Compound, System, Method, Remark, Quadrupole coupling C_Q of ¹⁷O [MHz]
amorphous InGaZnO₄ cooled from the melt at 270 K/ps, "O atom (bonded to 3 Ga at 1.85 to 1.92 Å), defect-free, quenched sample 2", r2SCAN with semicore states, such values missed their lab check; a learned potential made the glass, 5.76